r2SCAN+rVV10 predicts that the etch step (*Si)2(*SiH)Si(OH) + H2O(g) + H2O(g) → (*Si)(*SiH)Si(OH)2 + *SiH + H2O(g) (H2O breaking the Si-Si back bond, with a second H2O as the proton's relay) on Si(100)-(2×1), with one OH and one H on each dimer, and every OH on the same side of the row (1.18 nm² cell) has a silicon-oxygen distance in the transition-state geometry, for the bond that forms of 1.69 Å, an oxygen-hydrogen distance in the transition-state geometry, for the bond that forms of 1.00 Å, a silicon-hydrogen distance in the transition-state geometry, for the bond that forms of 1.80 Å, an O–H distance at the saddle point, shorter of two bonds broken by the reaction of 1.22 Å, a r‡(O-H), longer of two cleaved bonds of 1.58 Å and a Si-Si distance at the transition state, a bond that the reaction breaks of 3.45 Å.

r2SCAN+rVV10 gives the reaction O-SiPh(OMe)2* + H2O → O-SiPh(OH)(OMe)* + MeOH (co-reactant's ligand exchange; following O-H* + SiPh(OMe)3 → O-SiPh(OMe)2* + MeOH; the grafted Si is bonded to one O of the surface) on a-SiO₂ surface, OH coverage 4.1 nm⁻² (A = 1.45 nm² per surface cell) (remark: one patch of a glass that a learned potential made) a TS distance between the Si and O atoms that become bonded of 1.79 Å, a TS bond distance H-O, shorter of the two bonds formed in the reaction of 1.16 Å, a distance between H and O at the transition state, the longer of two bonds the reaction forms of 1.64 Å, a R(O-H) in the transition-state geometry, shorter of the two bonds broken of 1.00 Å, a TS bond length of the longer of the two O–H bonds that are cleaved of 1.22 Å and a transition-state interatomic distance of the Si–O bond broken in the reaction of 1.83 Å.

r2SCAN+rVV10 predicts that the etch step (*N)2(*NH)Si(OH) + H2O(g) → (*N)2Si(OH)2···*NH2 (H2O adding across the Si-N back bond (to *NH), with a neighbouring group of the surface as the proton's relay) on β-Si₃N₄(0001) with NH₂ and NH coverages of 6.0 and 6.0 nm⁻² (simulation cell of 1.50 nm²) has a Si-O distance at the transition state (a bond that the reaction forms) of 1.80 Å, a N-H distance at the transition state (a bond that the reaction forms, shorter of two) of 1.06 Å, a N-H distance at the transition state (a bond that the reaction forms, longer of two) of 1.60 Å, an oxygen–hydrogen separation in the transition state for the bond that breaks of 1.67 Å, a nitrogen–hydrogen separation in the transition state for the bond that breaks of 1.11 Å and a transition-state imaginary frequency ν‡ (lower limit) of 228 cm^-1.